Simulation summary

| Crystal | Symmetry | Theory | Polycrystalline shear modulus in the Voigt-Reuss-Hill approximation [GPa] | VRH-averaged elastic modulus E [GPa] | Single-crystal elastic constant C11 [GPa] | Single-crystal elastic constant C12 [GPa] | Single-crystal elastic constant C13 [GPa] | Single-crystal elastic constant C33 [GPa] |
|---|---|---|---|---|---|---|---|---|
| CaLaNi₂As₂ | P-3m1 | PET-OMat-S (machine-learned potential) | 36.72 | 95.36 | 150.2 | 79.49 | 42.11 | 106.6 |